Simulation summary

We ran r²SCAN+rVV10 on a Hf atom (bonded to 4 Br, and to 3 Co of the surface) of intact adsorbed HfBr4 on adsorbate-free Co(0001) (coverage = 1.19/nm2) and found that its shortest bond length Hf-Br is 2.62 Å, its longest bond length Hf-Br is 2.74 Å, its shortest bond length Hf-Co (to the surface) is 2.29 Å, its longest bond length Hf-Co (to the surface) is 3.15 Å and its height above the adsorbate-free surface's top heavy atom is 2.1 Å.